Computed values

monoclinic BiSbTe3 (space group P2/m, no. 10), interstitial Mg atom, alloy with an ordered atomic arrangement
functional: r2SCAN+rVV10
nearest-neighbour Mg–Te distance, charge state +2: 2.91 Å